Computed values

* ordered K$_{2}$Se$_{0.5}$S$_{0.5}$ in P4/mmm, No. 123: hybrid DFT (HSE06) calculated least direct gap 3.09 eV, calculated band gap with spin-orbit coupling 3.00 eV, density 2.05 g/cm³, energy above competing phases 3 meV/atom
* InSbO$_{2}$S in Pnma, No. 62: HSE06+D3 calculated least direct gap 2.29 eV, calculated band gap with spin-orbit coupling 1.86 eV, density 6.27 g/cm³, energy above competing phases 90 meV/atom
* BiGeTe$_{3}$ in R-3, No. 148: r2SCAN+rVV10 calculated least direct gap 0.63 eV
* ZnGaAlSiAs4 in P-421m: hybrid DFT (HSE06) calculated least direct gap 1.90 eV, calculated band gap with spin-orbit coupling 1.82 eV, density 4.56 g/cm³, energy above competing phases 3 meV/atom
* NaInI$_{3}$ (sodium indium iodide) in R-3, No. 148: r2SCAN+rVV10 calculated least direct gap 2.44 eV
* ordered Hg$_{0.5}$Cd$_{0.5}$P$_{2}$ in Pc, No. 7: hybrid DFT (HSE06) calculated least direct gap 2.34 eV, calculated band gap with spin-orbit coupling 2.02 eV
* In4TiSe4S4 in R3m: hybrid DFT (HSE06) calculated least direct gap 1.27 eV
* FeO in P-1: r2SCAN+U+rVV10 calculated least direct gap 1.84 eV